r²SCAN predicts that Fe migration by the vacancy mechanism in Pd2Si (P-62m) (on Pd's site, paired with a vacancy of Pd) has a QTAIM (Bader) net atomic charge of Fe at the saddle point of 0.42 e, a magnetic moment of Fe at the transition state of 2.45 μB, a transition-state relaxation volume of 1.3 Å^3, a shortest Fe-Si interatomic distance at the saddle point of 2.39 Å and a shortest Fe-Pd interatomic distance at the saddle point of 2.73 Å.
r²SCAN predicts that iron diffusion by exchange with a vacancy in rhodium aluminide (Pm-3m) (Al-site substitutional–vacancy pair, vacancy also on the Al site) has a Bader charge of Fe in the lowest-energy configuration of 0.69 e, a Fe magnetic moment in the lowest-energy configuration of 3.30 μB, a ground-state relaxation volume of -5.9 Å^3, a minimum Fe-Rh distance in the ground state of 2.58 Å and a minimum Fe-Al distance in the ground state of 2.95 Å.
r²SCAN gives iron monoaluminide (Pm-3m) a QTAIM atomic charge of Fe at the site neighbouring 8 Al and 6 Fe of -1.94 e and a QTAIM atomic charge of Al at the site neighbouring 8 Fe and 6 Al of 1.94 e.